formula, symmetry, system, functional, E_f [eV per atom]
Ca₂Cu₆P₅, #139, non-spin-polarized, r2SCAN, -0.5